Calculated properties

rSCAN run on VSe2, nanosheet finished: highest spin moment of any atom = 1.086 Bohr magnetons
r2SCAN run on CoRuGeSi in P4mm finished: average volume per atom = 12.8 A^3/atom
PBE run on ScNbO4 in P-4m2, P = 10 GPa finished: lattice constant a = 3.467 Å, c-axis length = 5.103 Å, ρ = 5.464 g/cm3, mean nearest-neighbour distance = 2.002 Å, minimum distance from Sc to its nearest neighbors = 2.035 Å, first-shell Sc bond distance (max.) = 2.035 Å
PBE run on GaLuO3 in Imm2 (remark: doubtful) finished: harmonic average of the effective mass of holes over crystal directions = 1.507 m_e
PBE+D3(BJ) run on ZrSSe in P3m1 finished: bulk modulus = 39 GPa
PBE run on cubic perovskite BaTiO3, (001)-plane biaxial strain: -1% finished: lowest optical phonon frequency at Γ (imaginary shown as negative) = -265.5 1/cm
PBEsol run on In2Te5 in I4/m, +0.75% strain applied along the [001] axis (remark: without LO-TO splitting) finished: highest Γ-point phonon frequency = 186 1/cm
SevenNet-l3i5 (machine-learned potential) run on CdSnO3 in C2/m, +2% biaxial strain in the (010) plane finished: average volume per atom = 14.9 A^3/atom
SevenNet-l3i5 (machine-learned potential) run on Pb2YNbO6 in Fm-3m (remark: without LO-TO splitting) finished: highest Γ-point phonon frequency = 794 1/cm
PBE run on beta-tin Si in I4_1/amd finished: density of electronic states g(E) within roughly 0.2 eV on either side of the Fermi level = 0.345 states/eV per atom, average electron speed at the Fermi level = 12.69 10⁵ m/s
PBEsol run on Cs2TiCl3Br3 in R3m, P = 4.5 GPa finished: theoretical Eg = 1.37 eV
PBEsol run on SnSi2CGe2 in Imm2 finished: density of electronic states g(E) within roughly 0.2 eV on either side of the Fermi level = 0.022 states/eV per atom
PBEsol run on NaLiTe2 in P63/mmc, at 1.5 GPa finished: lowest optical phonon frequency at Γ (imaginary shown as negative) = -32.74 1/cm
PBEsol run on GeSiO4 in Cmmm, (001)-plane biaxial strain: +1.6% finished: static k value = 13.7
HSE06 run on SnGePbSiO8 in Imm2 finished: theoretical Eg = 2.21 eV
PET-OMat-S (machine-learned potential) run on PbSnSSe in Pmm2, (001)-plane biaxial strain: -0.75% (remark: without LO-TO splitting) finished: highest Γ-point phonon frequency = 161 1/cm